DFT results

Formula  Symmetry  Case  Method  Remark  Result
PtNO2F6  Cmmm  +0.8% uniaxial strain along [010]  r2SCAN+D3(BJ)  -  longest distance from F to its first shell of neighbours 1.911 Å; mean transverse strain -0.278 %
XeC2O4F2  C2/m  at 1.5 GPa  rVV10  -  longest distance from F to its first shell of neighbours 2.055 Å; change in volume -9.039 %
monoclinic SrCaNi4F12  C2/m  biaxial ε_∥ = +2%, (001) plane  HSE06  -  longest distance from F to its first shell of neighbours 2.062 Å; strain normal to the (001) plane -2.146 %
monoclinic C22F14  P21/c  biaxial ε_∥ = -1%, (010) plane  HSE06+D3  -  longest distance from F to its first shell of neighbours 1.337 Å; strain normal to the (010) plane 1.549 %
monoclinic C6H2F4  P21/c  pressurized to 8 GPa  r2SCAN+D3(BJ)  -  longest distance from F to its first shell of neighbours 1.337 Å; change in volume -22.96 %
triclinic C17H10FN3O2  P-1  -  rVV10  -  longest distance from F to its first shell of neighbours 1.380 Å
monoclinic V2OF5  C2  biaxial ε_∥ = -3.6%, (001) plane  r2SCAN  -  longest distance from F to its first shell of neighbours 1.963 Å; strain normal to the (001) plane 1.858 %
C12F8N4S2  C2/m  at 4.5 GPa  r2SCAN+D3(BJ)  doubtful: the cell may not be fully relaxed  longest distance from F to its first shell of neighbours 1.318 Å; change in volume -17.09 %